Calculated properties

formula, symmetry, system, functional, remark, result
sphalerite ZnSe, -, "indium dopant on a zinc site, charge +1, atom: Se with 3 Zn at 2.49 Å and 1 In at 2.59 Å, 2.6 Å from the defect", PBEsol ΔSCF on r2SCAN geometries, "such values missed their lab check, which had only other elements", Se 3d core-level binding energy shift from the defect-free crystal 0.56 eV
diamond cubic Si, Fd-3m, "Se on Si's site next to interstitial Ni, charge +2, atom: Se with 1 Ni at 2.33 Å and 4 Si at 2.45 to 2.68 Å, part of the defect", HSE06 ΔSCF on r2SCAN geometries, "such values missed their lab check, which had only other elements; one k-point can split like atoms by about 0.3 eV; less sure, as charge may have moved towards the hole", Se 3d core-level binding energy shift relative to substitutional Se on the Si site in charge state 0 1.13 eV